Computed values

BrNiS (Pmmn, #59)
functional: rev-vdW-DF2
density of states within about 0.2 eV of the Fermi level: 0.578 states/eV per atom

NiCoB2 (P21/m), (001) surface, 16.0 Å film
functional: r²SCAN+rVV10
density of states within about 0.2 eV of the Fermi level: 0.453 states/eV per atom